First-principles data

According to SevenNet-l3i5 (machine-learned potential), TiNb2Ru4Al (#160) (R3m ordering, 25% unlike pairs) has a VRH shear modulus G of 46.23 GPa, a Hill Young's modulus E_H of 130.3 GPa, a highest zone-center phonon frequency of the computed cell of 281.2 cm^-1, an energy per atom referenced to the R-3m-ordered phase with 100% unlike pairs of 27.56 meV per atom, a VRH Poisson's ratio of 0.409 and a speed of sound (longitudinal, polycrystalline) of 5.751 km/s.